First-principles data

Zn4Be3Si3O12S [#218] by r2SCAN (remark: without LO-TO splitting) → maximum zone-center phonon frequency (no LO-TO splitting) 1013 cm⁻¹